| Crystal | System | Theory | Remark | Out-of-plane electric field in the film (negative if it opposes the polarization) [MV/cm] |
|---|---|---|---|---|
| tetragonal PbZr0.5Ti0.5O3(001) thin film (space group P4mm) with nickel (001) top and bottom electrodes shorted together | 16 cation planes thick, ending in (Zr,Ti)O2 below and PbO above, ordered alloy, fcc Ni strained to fit the film, single domain, polarized away from the top interface | PBEsol on r2SCAN+rVV10 geometries | not checked against measurements; an interface reacted; carriers spilled into the film in r2SCAN+rVV10, so barriers and fields reflect a pinned band edge, not the interface | -3.7 |
| orthorhombic (Pca2_1) HfO2(001) ferroelectric capacitor with Ti-terminated TiN(111) electrodes at zero bias | tFE = 10 cation layers, B1-TiN strained to the FE lattice, abrupt monodomain model, P vs. cubic fluorite | RPBE on r2SCAN+rVV10 geometries | not checked against measurements | 0.4 |
| parallel-plate capacitor of wurtzite-type Al0.67Sc0.33N(0001) with both Pt(111) plates grounded | N = 8 cation planes, ordered alloy, minority cation in zigzag chains, fcc Pt strained to the film, abrupt monodomain model, Ga in all outermost cation sites at the top interface, polarization directed toward the bottom interface | RPBE on r2SCAN+rVV10 geometries | not checked against measurements | 3.2 |
| polar Pca2_1 Hf0.5Zr0.5O2(001) slab between the (110) faces of two tungsten electrodes shorted together | 8 cation planes thick, ordered alloy, bcc W strained to fit the film, abrupt single-domain model, polarization counted from cubic fluorite, with 1/2 O removed for each outermost cation at its top interface, polarized away from the top interface | TASK on r2SCAN+rVV10 geometries | not checked against measurements | 3.2 |
| orthorhombic (Pca2_1) ZrO2(001) ferroelectric capacitor with Ti-terminated TiN(111) electrodes at zero bias | 8 cation planes thick, rock-salt TiN strained to fit the film, abrupt single-domain model, polarization counted from cubic fluorite, with 1 O removed for each outermost cation at its top interface, polarized away from the top interface | TASK on r2SCAN+rVV10 geometries | not checked against measurements; a band edge is near the Fermi level in r2SCAN+rVV10, so carriers may spill into the film | -6.3 |
| a shorted capacitor of polar (Pca21) HfO2 (001) between Ti-ended TiC(111) electrodes | 8 cation planes thick, rock-salt TiC strained to fit the film, abrupt single-domain model, polarization counted from cubic fluorite | TASK on r2SCAN+rVV10 geometries | not checked against measurements; the film became distorted at an interface | -3.8 |
| (0001)-oriented wurtzite GaN between short-circuited nitrogen-terminated VN(111) electrodes | 8 cation layers thick, rock-salt VN strained to match the film, abrupt interfaces, single domain | r2SCAN+rVV10 | not checked against measurements; an electrode reconstructed; sensitive to spin | 1.8 |
| short-circuited Cu/o-Hf0.5Zr0.5O2/Cu heterostructure (polar Pca2_1 phase, all layers (001)-oriented) | 8 cation planes in the ordered alloy film, lattice mismatch taken up by straining the fcc copper, sharp-interface monodomain model, polarization relative to the cubic fluorite parent | PBEsol on r2SCAN+rVV10 geometries | not checked against measurements | 1.9 |
| short-circuited metal/ferroelectric/metal stack of wurtzite Al0.67Sc0.33N (0001) on Pt(111), topped by W(110) | 8 cation planes thick, ordered alloy with zigzag chains of the rarer cation, fcc Pt and bcc W strained to fit the film, abrupt single-domain model, polarized toward the top interface | r2SCAN+rVV10 | not checked against measurements; an electrode reconstructed | -2.1 |
| polar Pca2_1 HfO2(001) slab between the (110) faces of two molybdenum electrodes shorted together | 8 cation planes thick, bcc Mo strained to fit the film, abrupt single-domain model, polarization counted from cubic fluorite, with 1/2 O added and 1/2 H added for each outermost cation at its top interface, polarized away from the top interface | LDA on r2SCAN+rVV10 geometries | not checked against measurements | 2.4 |
| polar Pca2_1 HfO2(111) slab between the (0001) faces of two ruthenium electrodes shorted together | 6 cation planes thick, hcp Ru strained to fit the film, abrupt single-domain model, polarization counted from cubic fluorite, with 1/2 O removed and 1/2 F added for each outermost cation at its top interface, polarized away from the top interface | TASK on r2SCAN+rVV10 geometries | not checked against measurements | 3.5 |
| (001)-oriented polar orthorhombic Hf0.5Zr0.5O2 film (space group Pca2_1) between two short-circuited RuAl(110) electrodes | single-domain ordered-alloy film of 10 cation layers, abrupt interfaces, CsCl-type RuAl coherently strained to the film, cubic fluorite as the polarization reference | PBEsol on r2SCAN+rVV10 geometries | not checked against measurements | 0.2 |